Simulation summary

| Compound | Space group | Functional | Result |
|---|---|---|---|
| Mn1 S6 Sb4 Se1 | #12 | r2SCAN+rVV10 | mean Mn spin magnetic moment including the spin polarization it induces 5 μB |
| LiZnAsO4·H2O | Pna21 | r²SCAN | bulk modulus K 36 GPa |